Calculated properties

With r²SCAN, we obtain for crystalline NbZrC2 in contact with HfO2, interfacial oxygen 4.5 nm⁻² (remark: a learned potential made the glass; this method failed its lab check) an eWF of 3.702 eV. Calculations on a tetragonal FePt(001)/orthorhombic MoO3(100) junction with r2SCAN+rVV10 (remark: this method failed a lab check: work of separation) yield a work of separation per unit area of 2.05 J/m². Calculations on I41/a CaWO4(001) on P21/m HfSe3(001) with r2SCAN+rVV10 yield a work of separation per unit area of 0.31 J/m², a minimum interfacial distance of 3.14 Å and an interface dipole of 0.36 eV. With r2SCAN+rVV10 with HSE06 band edges, we obtain for trigonal GeO2(10-10)/orthorhombic LaInO3(110) a ΔEv (GeO2 relative to LaInO3) of -2.03 eV and a ΔEc (GeO2 relative to LaInO3) of -0.95 eV. With r2SCAN+rVV10, we obtain for a trigonal Sb2Te(0001)/orthorhombic Y3Ge5(010) junction a work of separation per unit area of 0.82 J/m², a minimum interfacial distance of 2.65 Å and a V_CPD of 0.72 eV. With r2SCAN+rVV10, we obtain for a hexagonal MoS2(0001)/orthorhombic CuSbS2(001) junction a work of separation per unit area of 0.30 J/m², a minimum interfacial distance of 3.38 Å and an interface dipole of 0.25 eV. With r2SCAN+rVV10 with HSE06 band edges, we obtain for TiN(001) on B-type pentoxide-structured Nb2O5(111) an n-type barrier height of 0.40 eV. With r2SCAN with hybrid band edges, we obtain for a GaN channel with a HfTiO4 dielectric (remark: a learned potential made the glass; this method failed a lab check: barrier for electrons) an electron tunneling barrier of 1.15 eV. With r2SCAN+rVV10, we obtain for P-6m2 WN(0001) on R-3 BaSnF6(11-20) (remark: this method failed a lab check: work of separation) a work of separation per unit area of 0.68 J/m². Calculations on a GaN channel with a B0.5Si0.5O1.5N0.17 dielectric with dielectric-dependent PBE0 (remark: a learned potential made the glass) yield a computed electronic band gap of the insulating layer of 8.779 eV. With r2SCAN+rVV10, we obtain for Ia-3 Lu2O3(110) on Pm-3m FeCo(110) (remark: this method missed its lab check) a bulk static dielectric constant of the film material along the film normal of 11.8 and a surface-normal component of the film material's bulk electronic dielectric tensor of 3.94. Calculations on monoclinic Ba2Bi2O5(100)/trigonal CaZn2As2(10-11) with r2SCAN+rVV10 with HSE06 band edges yield a ΔEv (Ba2Bi2O5 relative to CaZn2As2) of -1.95 eV and a ΔEc (Ba2Bi2O5 relative to CaZn2As2) of -0.43 eV.